{"compound": "non-defect O atom near the interface of a-In2O3 with an a-HfO2 overlayer", "system": "2.0 Å into the amorphous HfO2 from interface 1, total charge +1, reaction: O-H → H on another O, sought towards the channel's middle", "method": "DFT (r2SCAN)", "remark": "one path at one site in one model; only H's modes are counted; not checked against measurements", "zero-point correction to the forward barrier (with hydrogen) [eV]": -0.140, "zero-point correction to the forward barrier (with deuterium) [eV]": -0.099, "zero-point correction to the reverse barrier (with hydrogen) [eV]": -0.125, "zero-point correction to the reverse barrier (with deuterium) [eV]": -0.088, "zero-point correction to the reaction energy (with hydrogen) [eV]": -0.016, "zero-point correction to the reaction energy (with deuterium) [eV]": -0.011}
{"compound": "bond-breaking step HCOOH* → HCOO* + H* on fluorine-precovered molybdenum (110), 7.1 F nm⁻²", "system": "slab area 1.12 × 10⁻¹⁴ cm² per cell", "method": "rev-vdW-DF2", "remark": "this method missed its lab check on clean surfaces' barriers; the layer rearranges into a higher form than its reference, and a lower one may exist; any barrier to entering the layer is left out; further bonds break past the saddle", "energy of the transition state relative to the gas-phase reactant [eV]": -0.64}
{"compound": "amorphous multicomponent oxide with In, Ga and Zn cations in a mole ratio of 1:3:6", "system": "Zn atom (neighbours O at 1.91, 1.94, 1.96 and 2.02 Å; nearest metal Zn at 2.91 Å; 3.95 Å from the defect) at interstitial H (charge 0; as H on metal; nearest metals Zn at 1.7 Å, Zn at 1.7 Å, Zn at 2.6 Å, Zn at 3.3 Å and Ga at 3.4 Å)", "method": "LAK on r2SCAN geometries", "remark": "a learned potential made the glass; the structure isn't a minimum in HSE06; this form is never the stable one in HSE06", "net s spin on the atom (in its PAW sphere) [electrons]": -0.004, "net p spin on the atom (in its PAW sphere) [electrons]": 0.000, "net d spin on the atom (in its PAW sphere) [electrons]": 0.019}
{"compound": "Al-doped orthorhombic Pbcn HfO2 with 6.25% of cation sites doped and charge-compensating O vacancies on 1.56% of O sites", "system": "in-plane lattice fixed to the polar phase's (111) plane at +2% biaxial strain, most stable orientation of this phase, one Hf30Al2O63 special quasirandom structure", "method": "r2SCAN+rVV10", "mean Bader charge of Al [e]": 2.59, "mean Bader charge of Hf [e]": 2.73, "mean Bader charge of O [e]": -1.38}
{"compound": "vitreous Ga2O3", "system": "one H2 molecule, most stable site in a single supercell, center 2.31 Å from the nearest unperturbed host atom, shortest guest–host distance d(H–O) = 2.18 Å, static", "method": "r2SCAN+rVV10", "remark": "a learned potential made the glass; for the intact gas, which may also react with the glass; a lower site may be missing", "Bader charge of the molecule [e]": -0.01, "bond length in the molecule [Å]": 0.745, "largest displacement of an atom of the glass [Å]": 0.20, "strain energy of the glass [eV]": 0.07}
{"compound": "Al (aluminum)", "space_group": "Fm-3m, No. 225", "system": "Pb on Al's site at the intrinsic stacking fault on (111)", "method": "PBEsol on rescaled r2SCAN geometries (VASP)", "remark": "not checked against measurements", "segregation energy (on the site nearest the fault plane, negative if bound) [eV]": -0.129}
{"compound": "a free-standing (111) film of 5 cation layers cut from non-polar orthorhombic (Pbcn) ZrO2", "system": "indexed on a 5.0 × 5.6 × 5.2 Å cell, with 2 × (O replaced by NH) on each face per 48 Å² cell", "method": "LDA on r2SCAN+rVV10 geometries", "remark": "not checked against measurements; the Pbcn crystal isn't quite a minimum; it may have no barrier to the lower form; sensitive to the arrangement of H; only metastable", "magnitude of the difference between its faces' vacuum levels [eV]": 0.01}
{"compound": "gas-phase ion-pair formation e⁻ + Si(vinyl)Cl3 → SiCl3⁻ + C2H3⁺ + e⁻", "method": "B2GP-PLYP-D3(BJ)//ωB97X-D3(BJ)", "remark": "not checked against measurements", "thermochemical threshold energy at 0 K [eV]": 10.01}
{"compound": "α-cristobalite SiO2(101) with 4.9 single silanols per nm²", "system": "C atom (in a molecule with no bond to the surface; bonded to H and 2 N; C-N 1.33 Å) of intact adsorbed 1,2,4-triazole, coverage 0.61 per nm²", "method": "HSE06 ΔSCF on r2SCAN+rVV10 geometries", "remark": "not checked against measurements", "core-level C 1s binding-energy shift (relative to C bonded to H and 2 N in gaseous triazole, 1.32 and 1.34 Å from its heavy neighbours) [eV]": 0.22}
{"compound": "bare tungsten(110)", "system": "MoO2Cl2 adsorbed on a full inhibitor layer of dichlorodimethylsilane (bound by SiMe2Cl2 → SiC2H6* + 2 Cl*; 2.0 per nm²), less one molecule per cell,, surface cell area 1.48 nm², p = 10 Pa", "method": "transition-state theory on r2SCAN+rVV10", "remark": "not checked against measurements; with estimated vibrations", "log10 of the equilibrium fractional coverage by the intact molecule, ignoring reactions (400 °C)": 0.0}
{"compound": "decomposition of adsorbed CH3C(CH)(O)C(CH)CH2 to adsorbed CH3C(O)C(CH)CH2 and adsorbed CH on the Ru(10-11) surface", "method": "harmonic transition-state theory on optB88-vdW//rev-vdW-DF2", "remark": "the same calculation in rev-vdW-DF2 missed its lab check on barriers", "log10 of the forward rate constant in s⁻¹ (200 °C)": 7.7, "log10 of the forward rate constant in s⁻¹ (300 °C)": 8.7, "log10 of the forward rate constant in s⁻¹ (400 °C)": 9.5, "log10 of the backward rate constant in s⁻¹ (300 °C, per site at unit coverages)": -5.1}
{"compound": "InGaZnO4 (IGZO)", "space_group": "P2/m, No. 10", "system": "point defect Ga_{i}, Ga and Zn arranged in rows, +1 charge state, 6-fold oxygen-coordinated In site, bond lengths 2.15 to 2.21 Å", "method": "DFT (r2SCAN)", "remark": "metastable, as the same atoms form a lower defect", "Bader charge of O (mean over 2 atoms 5.5 Å from the defect's centre) [e]": -1.30, "Bader charge of O (mean over 2 atoms 5.6 Å from the defect's centre) [e]": -1.30, "Bader charge of Zn (one atom 5.7 Å from the defect's centre) [e]": 1.32}